Calculated properties

Within r2SCAN with spin–orbit coupling, electron transport in DyRh₃Si₂ in P6/mmm, No. 191 (remark: The undoped crystal's own electrons and holes change the coefficient by 10 μV/K or more up to 10²¹ per cm³ at 300 K, up to 10²¹ at 600 K and up to 10²¹ at 900 K, and the second set's often at heavier doping and lower temperature too. Those values hang on the overlap, and on giving electrons and holes the same relaxation time) is found to have a 300 K Seebeck coefficient when doped to 1e+18 carriers per cubic centimeter of -3 μV K⁻¹, a 300 K Seebeck coefficient when doped to 1e+19 carriers per cubic centimeter of -3 μV K⁻¹, a 300 K Seebeck coefficient when doped to 1e+20 carriers per cubic centimeter of -3 μV K⁻¹ and a 300 K Seebeck coefficient when doped to 1e+21 carriers per cubic centimeter of -5 μV K⁻¹.
Within HSE06 with spin–orbit coupling, p-type carriers in WOCl₄ in I4, No. 79 (remark: The holes are so heavy that they may hop rather than move in bands, which the calculation assumes) is found to have a 300 K Seebeck coefficient when doped to 1e+18 carriers per cubic centimeter of 803 μV K⁻¹, a 300 K Seebeck coefficient when doped to 1e+19 carriers per cubic centimeter of 604 μV K⁻¹, a 300 K Seebeck coefficient when doped to 1e+20 carriers per cubic centimeter of 406 μV K⁻¹ and a 300 K Seebeck coefficient when doped to 1e+21 carriers per cubic centimeter of 206 μV K⁻¹.